DFT results

Calculations on the (100) surface of IrIn [C2/m] (17.4 Å film) with DFT-LDA (remark: doubtful: the cells may differ in a second way, such as a distortion that only some of them made, so their differences needn't come from the stated change) yield a density of states within about 0.2 eV of the Fermi energy of 0.768 states/eV per atom.
With SevenNet-l3i5 (machine-learned potential), we obtain for monoclinic K2 Rb1 Sb3 Sn1 [Cm] an arithmetic mean of the Voigt and Reuss shear moduli of 5.07 GPa, a Young's modulus (Voigt–Reuss–Hill average) of 13.38 GPa, a ν<sub>H</sub> of 0.320, a polycrystalline longitudinal elastic wave velocity v<sub>l</sub> of 2.257 km/s, a speed of sound (shear waves, polycrystal) of 1.161 km/s and a Debye temperature Θ<sub>D</sub> from the average sound velocity of 112.4 K.
With r²SCAN, we obtain for neutral aluminum on the copper site (next to 8 Al and 4 Pt) in Pt<sub>3</sub>Cu<sub>2</sub>Al<sub>3</sub> [P4mm] (32-atom cell) an average outward displacement of the defect's nearest neighbors of 0.024 Å and a largest atomic shift in the host crystal of 0.085 Å.
With HSE12s, we obtain for the Pd<sub>2</sub>AuCu<sub>3</sub> (110) surface [P4/mmm] (6.4 Å film) a computed bandgap of 0.00 eV.